When the band of the rock of CH3 bonded to C (mixed with the C-C stretch of CH3 bonded to C; the lower in wavenumber of 2 such; one mode per cell) at the reacting site after the step OH* + EtSH → SEt* + H2O on hydroxylated m-HfO<sub>2</sub>(-111) with 2.3 terminal and 2.3 bridging OH groups per nm² (cell area 1.3 nm²) is calculated with GGA-PBEsol (remark: not checked against measurements; the product may have lower forms; rough, from few k-points), the infrared intensity per cell, sum of the two in-plane polarizations is 9.4 km/mol. We ran DD-RSH-CAM on Bi<sub>S</sub> in 2H-moly disulfide (remark: this method missed its lab check on levels) and found that its zero-phonon energy for electron capture at a centre of charge 0 is 1.24 eV, its structural relaxation energy after a defect of charge 0 captures an electron is 0.09 eV, its average vibrational quantum for electron capture by a centre of charge 0 is 25 meV, its lower bound to the Huang-Rhys S factor for electron capture at a centre in charge state 0 is 3.5, its classical ΔE<sub>b</sub> for nonradiative electron capture at charge 0 is 3.75 eV and its PL band maximum ħω_max for radiative capture of a CBM electron in charge state 0 is 1.15 eV. When Hf(NMe2)4 adsorbed on hydroxylated bixbyite In2O3(111), with 3.4 bridging OH per nm² (coverage 0.56 per nm², reacted: HfC8H25N4 (with H from the surface, on In and O)) is calculated with r2SCAN+rVV10 (remark: not checked against measurements; other products may be lower), the E<sub>ads</sub> for reactive adsorption from the gas phase (negative if exothermic) is -2.71 eV. When one CO molecule in OSG network (SiCOH) of composition Si<sub>30</sub>C<sub>10</sub>O<sub>55</sub>H<sub>30</sub> with a third as many CH3 groups as silicon atoms (energetically preferred site in one glass model, centered 3.27 Å from the nearest atom of the unperturbed network, closest approach O–H at 2.89 Å, guest at rest) is calculated with r2SCAN+rVV10 (remark: the glass is a bond-switching model; a lower site may be missing), the net Bader charge on the molecule is 0.00 e, the intramolecular bond distance is 1.136 angstrom, the max. glass-atom displacement is 0.09 angstrom and the ΔE<sub>strain</sub> of the amorphous host is 0.00 eV. We ran LAK on r2SCAN geometries on R3m InGaZnO<sub>4</sub> with Y substituted for 6.25% of the Ga atoms (7.7×10²⁰ cm⁻³) (Ga and Zn on separate crystal planes, periodically arranged neutral dopants, cell fixed to the undoped r2SCAN one, spin-orbit interaction omitted) (remark: not checked against measurements) and found that its number of free charge carriers in the host bands per impurity atom is 0.00. We ran r²SCAN on SrCu<sub>2</sub>Ga (R-3m) (r2SCAN lattice parameters and atomic positions) and found that its specific Sharvin conductance, (0001) plane is 0.235 ×10¹⁵ S/m², its specific Sharvin conductance, (10-10) plane is 0.740 ×10¹⁵ S/m², its specific Sharvin conductance, (11-20) plane is 0.726 ×10¹⁵ S/m² and its specific Sharvin conductance, (10-11) plane is 0.723 ×10¹⁵ S/m². We ran HSE06 ΔSCF on r2SCAN+rVV10 geometries on an O atom (in C7H7O; bonded to C, and to Si of the surface) of reacted benzaldehyde (turned into C7H7O (with H from the slab, on Si)) on (100)-oriented Si<sub>0.5</sub>Ge<sub>0.5</sub> in the 2×1 dimer reconstruction with one chemisorbed H at every dimer atom (adsorption density 0.82 nm⁻²) (remark: its lab check passed, but had no case like this; one random arrangement of the alloy; other products may be lower) and found that its O 1s core-electron binding energy (CEBE) from the adsorbate-free substrate's vacuum level on a scale anchored to one measured line is 536.35 eV. When the chlorine–hafnium neutral-atom pair in isolation (zero of energy at infinitely separated atoms, lowest electronic state obtained) is calculated with scalar-relativistic LDA (remark: not checked against measurements; lacks spin-orbit coupling, which matters here), the interaction energy at a separation of 1 Å is 125.7 eV, the interaction energy at a separation of 1.1 Å is 80.51 eV, the interaction energy at a separation of 1.2 Å is 51.97 eV, the interaction energy at a separation of 1.3 Å is 32.17 eV, the interaction energy at a separation of 1.4 Å is 19.07 eV and the interaction energy at a separation of 1.5 Å is 10.23 eV. We ran transition-state theory on PBE0-D3(BJ) on the gas-phase reaction GeF4 + NH3 → GeF3(NH2) + HF (remark: not checked against measurements; the barrier from the reactants' complex may be much higher) and found that its common logarithm of the pseudo-unimolecular rate constant in s⁻¹ at 200 °C with the co-reactant at 100 Pa is -0.5, its common logarithm of the pseudo-unimolecular rate constant in s⁻¹ at 300 °C with the co-reactant at 100 Pa is 0.1 and its common logarithm of the pseudo-unimolecular rate constant in s⁻¹ at 400 °C with the co-reactant at 100 Pa is 0.6. We ran r2SCAN-D4//ωB97X-D3(BJ) on electron-impact dissociative attachment of MoH<sub>5</sub> gas forming MoH<sub>4</sub> and H⁻ (remark: not checked against measurements) and found that its reaction threshold energy from thermochemistry at 0 K is 1.42 eV. We ran PBEsol + Boltzmann transport with a constant relaxation time on HfRh<sub>3</sub> (Pm-3m) (r2SCAN lattice parameters and atomic positions) (remark: the same calculation in r2SCAN missed its lab check on Hall coefficients for a constant mean free path) and found that its weak-field ordinary Hall coefficient at 295 K is 1.96 ×10⁻¹⁰ m³/C. We ran LAK on r2SCAN geometries on an In atom (bonded to 6 O; 2.58 Å from the defect) at an O vacancy holding two H (charge +2; as one H on metal and a hydroxyl; the missing O was bonded to 3 In and 1 Zn; nearest metals In at 2.0 Å, Zn at 2.1 Å, In at 2.3 Å, In at 2.7 Å and Ga at 3.1 Å) in amorphous oxide with a metal composition of In:Ga:Zn = 4:2:3 (remark: such values missed their lab check, which had only other elements; a learned potential made the glass) and found that its indium-115 quadrupolar coupling C_Q is 272 MHz. We ran r2SCAN+rVV10 on rescaled rev-vdW-DF2 geometries on Al in place of one Pd atom 4.5 Å below the Pd(111) surface (remark: the same calculation in rev-vdW-DF2 missed its lab check on pure metals) and found that its E<sub>sub</sub> (Al replacing Pd, solid Al and Pd as references) is -2.91 eV. We ran GGA-PBEsol on randomly placed interstitial N atoms in Al3Sc (Pm-3m) (5.8 per 100 lattice sites) and found that its density of states at the Fermi level is 0.35 states/(eV atom). We ran ωB97M-V//ωB97X-D3(BJ) on the gas-phase dissociative ionization e⁻ + La(iPrCp)3 → La(iPrCp)2 + iPrCp⁺ (rearranged) + 2 e⁻ (remark: not checked against measurements) and found that its reaction threshold energy from thermochemistry at 0 K is 11.54 eV. When the elementary step SiH<sub>4</sub>* + I* → SiH<sub>3</sub>* + HI* on Mo(110) is calculated with rev-vdW-DF2 (remark: not checked against measurements), the energy change of the surface reaction, each species adsorbed on its own is 2.08 eV. When an O atom (neighbours Ga at 1.84 Å (which has 3 O), Zn at 1.93 Å (4 O), In at 2.15 Å (5 O); 3.18 Å from the defect) at an O vacancy (charge +1; the missing O was bonded to 2 In, 1 Ga and 1 Zn; nearest metals Ga at 2.0 Å, Zn at 2.5 Å, In at 2.7 Å, In at 3.1 Å and In at 3.6 Å) in amorphous oxide with a metal composition of In:Ga:Zn = 3:2:1 is calculated with LAK on r2SCAN geometries (remark: a learned potential made the glass; it may ionize in a larger cell; this form is never the stable one in HSE06), the s contribution to the local spin moment in the PAW sphere is 0.008 electrons and the p component of the local spin magnetization in the PAW sphere is 0.047 electrons. When cleavage of iodine from surface-bound SiF<sub>3</sub>I, with SiF<sub>3</sub> and I both staying adsorbed, on tetragonal WSi<sub>2</sub>(112) terminated by silicon is calculated with RPBE//rev-vdW-DF2, the saddle-point energy with respect to the gaseous reactant is 0.58 eV. When missing oxygen atom in amorphous In-Zn oxide with an In-to-Zn atomic ratio of 1:2 (averaged across samples) is calculated with r²SCAN (remark: a learned potential made the glass; not checked against measurements; the RPA puts such levels lower in energy; some of its traps are shallow in r2SCAN, and may ionise in a larger cell), the E<sub>C</sub> − ε(+2/0) with each charge state at its lowest-energy site is -0.63 eV. When Al<sub>Zr</sub> in ordered Hf<sub>0.5</sub>Zr<sub>0.5</sub>O<sub>2</sub> (Pc) (polar orthorhombic phase, Hf and Zr in alternate (001) planes, charge 0, spin 1/2, about C1 symmetry, nucleus: Hf with 7 O at 2.01 to 2.35 Å, 2.35 Å from the atom with the most spin) is calculated with HSE (remark: a lower, rearranged state exists), the N↑ − N↓ in the atom's Voronoi cell is -0.007 electrons and the d contribution to the site's PAW-sphere spin magnetisation is -0.006 electrons. When a surface O atom (bonded to 3 Al; 2.4 Å below the adsorbate-free surface's top heavy atom) beside reacted AlMe3 (split into C2H6Al (on F) and CH3 (on Al)) on F-terminated amorphous Al<sub>2</sub>O<sub>3</sub> (7.2 F nm⁻²) (adsorption density 0.90 nm⁻²) is calculated with HSE06 ΔSCF on r2SCAN+rVV10 geometries (remark: its lab check passed, but had no case like this; one small patch, and a learned potential made the glass; the surface is metastable, as it has a lower form; other products may be lower), the O 1s core-electron binding energy (CEBE) from the adsorbate-free substrate's vacuum level on a scale anchored to one measured line is 537.81 eV and the XPS chemical shift of O 1s from the substrate component is 0.09 eV. When β-phase Ga<sub>2</sub>O<sub>3</sub> (C2/m) at a doping level of 3.2×10²¹ cm⁻³ (Sc substituting for 8.33% of the Ga atoms) (ordered array of neutral impurities, 6 nearest-neighbor O, pure host's r2SCAN lattice, spin-orbit coupling neglected) is calculated with LAK on r2SCAN geometries (remark: the same calculation in HSE06 missed its lab check), the calculated change in E<sub>g</sub> with doping (host-like valence edge to host-like conduction edge) is 0.312 eV. We ran DD-r2SCAN on Be<sub>Al</sub>-V<sub>Al</sub> in wurtzite aluminium nitride (μ<sub>tot</sub>(q = +1) = 1 μB, μ<sub>tot</sub>(q = 0) = 0 μB, q = 0 in a metastable atomic configuration) (remark: the same atoms are lower as another defect; such values missed their lab check) and found that its relaxation energy in charge state +1, from the equilibrium geometry of charge state 0 is 0.80 eV, its S (q = +1, from the q = 0 geometry) is 12, its effective mode energy in charge state +1, one-dimensional +1/0 configuration coordinate is 58 meV, its relaxation energy in charge state 0, from the equilibrium geometry of charge state +1 is 0.89 eV, its S (q = 0, from the q = +1 geometry) is 13 and its effective mode energy in charge state 0, one-dimensional +1/0 configuration coordinate is 62 meV. When the reaction Ru(EtCp)2 → Ru(EtCp)* + EtCp* (Ru(EtCp)2 = bis(ethylcyclopentadienyl)ruthenium) at a full inhibitor layer of butylphosphonic acid (bound by BuPO3H2 → PC4H10O3* + ½ H2; 5.4 per nm²) on clean W(110) (1.48 nm² supercell, gas pressure 10 Pa) is calculated with transition-state theory on r2SCAN+rVV10 (remark: not checked against measurements; a surface atom is drawn up, over an unknown barrier; from a constrained structure, not a true saddle; its electronic state is in doubt; the final products' energy is unknown; with estimated vibrations), the log10 of the net turnover frequency in s⁻¹ at 150 °C, neglecting competing reactions is -110.2, the log10 of the net turnover frequency in s⁻¹ at 250 °C, neglecting competing reactions is -89.5 and the log10 of the net turnover frequency in s⁻¹ at 350 °C, neglecting competing reactions is -75.3. When the reaction SiH4(g) → SiH3* + H* (dissociative adsorption) at the two atoms of the upper terrace's last dimer (bare Si and bare Si) on stepped silicon (001)-(2×1) surface, rebonded SB edge structure, all other surface sites capped by H (4.73 nm² surface cell) is calculated with HSE06-D3(BJ)//r2SCAN+rVV10 with a CCSD(T) cluster correction (remark: not checked against measurements), the adsorption energy before reaction (negative if bound) is -0.28 eV and the E<sub>rxn</sub> (product vs. separated reactants) is -2.17 eV. We ran r2SCAN+rVV10 on MoCl5 adsorbed on a full inhibitor layer of acetic acid (bound by AcOH + OH* → C2H3O2* + H2O; 4.1 per nm²), less one molecule per cell, on amorphous TiO2 with 4.1 OH per nm² (1.46 nm² cell) (remark: one patch of a glass that a learned potential made) and found that its closest Cl···H contact, Cl of the molecule to H of the surface is 2.35 angstrom, its closest Mo···O contact, Mo of the molecule to O of the surface is 2.17 angstrom, its Mo height of the precursor above the pristine layer's top heavy atom is 1.4 angstrom and its adsorbate net charge from Bader analysis is -0.12 e. We ran detailed balance with unit sticking on optB88-vdW//rev-vdW-DF2 on I2 adsorbed on Si-terminated TaSi2(10-12) (remark: the same calculation in rev-vdW-DF2 missed its lab check on binding energies) and found that its log10 k<sub>des</sub> (s⁻¹) at 200 °C is 7.7, its log10 k<sub>des</sub> (s⁻¹) at 300 °C is 9.0 and its log10 k<sub>des</sub> (s⁻¹) at 400 °C is 9.8. When CH<sub>3</sub>CH(CH<sub>3</sub>)NCHCH* dissociation into CH<sub>3</sub>CH(CH<sub>3</sub>)N* and C<sub>2</sub>H<sub>2</sub>* on the Ni/Si-terminated NiSi(111) surface is calculated with harmonic transition-state theory on RPBE//rev-vdW-DF2 (remark: the surface itself rearranges), the log10(k<sub>1</sub>/s⁻¹), forward step, T = 200 °C is -2.9, the log10(k<sub>1</sub>/s⁻¹), forward step, T = 300 °C is -0.2, the log10(k<sub>1</sub>/s⁻¹), forward step, T = 400 °C is 1.7 and the log₁₀(k_−1/s⁻¹), reverse step, per site with θ = 1 for each reacting adsorbate, T = 300 °C is -1.0. We ran ωB97X-D3(BJ) on gaseous SiMe3(OAc)⁺ (doublet, cation of: (acetato)trimethylsilane) and found that its θ<sub>min</sub>(C–Si–O) is 80 degrees, its maximum C-Si-O angle is 152 degrees and its O–Si–O angle is 72 degrees. When the intermediate in the aqueous cleavage of the Ga-O bond of Ga(OH)2(H2O)-OSn(OH)3 (a cluster model of an oxide of In, Ga, Zn or Sn, such as IGZO or ITO) by H3PO4 (3 further explicit waters, etchant at 1 mol/L, a path on which the metal first binds the new group; at this point: with the bond whole and a new group other than water on the metal) is calculated with B3LYP-D4/C-PCM, the distance between the central Ga and the leaving O is 1.934 angstrom. We ran TASK on r2SCAN geometries on cubic In<sub>2</sub>O<sub>3</sub> (space group Ia-3) in which Cl replaces 2.08% of the O atoms (9.5×10²⁰ cm⁻³) (neutral dopants in a periodic supercell, undoped r2SCAN lattice parameters, without SOC) (remark: not checked against measurements) and found that its dopant scattering strength for electrons 1.21 eV from the band edge at scattering vector 0.62 Å⁻¹, as rms matrix element times cell volume is 19 eV Å³. When layered hexagonal Al<sub>0.75</sub>Sc<sub>0.25</sub>N alloyed with B (8.33% of the cation sublattice), flat layers imposed (Al<sub>32</sub>Sc<sub>12</sub>B<sub>4</sub>N<sub>48</sub> SQS supercell, one configuration, coherent with wurtzite (0001) at +1% biaxial strain) is calculated with LDA (remark: the same calculation in HSE06 missed its lab check), the calculated energy gap (counting any defect levels) is 1.6 eV.